Computed values

At the r2SCAN level, Al(SO4)F [C2/c] (T/K = 600) shows a median phonon MFP for thermal transport of 2.9 nm, a median group velocity vg of the heat carriers of 3.6 km/s and a median relaxation time of heat-carrying phonons of 0.97 ps.
At the r2SCAN+rVV10 level, Ba3GeS5 [I4/mcm] shows a Ba c-axis RMS displacement at 298 K of 0.116 Å, an rms displacement of Ba perpendicular to c at 298 K of 0.106 Å, a Ge c-axis RMS displacement at 298 K of 0.079 Å, an rms displacement of Ge perpendicular to c at 298 K of 0.095 Å, a S c-axis RMS displacement at 298 K of 0.117 Å and an rms displacement of S perpendicular to c at 298 K of 0.128 Å.
According to HSE06 + SOC, holes in InTaO4 [Cmmm] has a S at carrier concentration 1e+18 cm⁻³ and T = 600 K of 694 μV/K, a S at carrier concentration 1e+19 cm⁻³ and T = 600 K of 496 μV/K, a S at carrier concentration 1e+20 cm⁻³ and T = 600 K of 304 μV/K and a S at carrier concentration 1e+21 cm⁻³ and T = 600 K of 162 μV/K.
According to r2SCAN+rVV10, Al4Sb3As [P-43m] (T/K = 300) has a lattice heat conductivity of 44 W/m·K, a κL (isotopically pure) of 45 W/m·K, a lattice thermal conductivity at a grain size of 100 nm of 13 W/m·K, a phonon thermal diffusivity of 32 mm²/s, an isochoric volumetric heat capacity of 1.36 MJ/(m³ K) and a heat-capacity-weighted anharmonic phonon linewidth as a percentage of frequency of 0.27.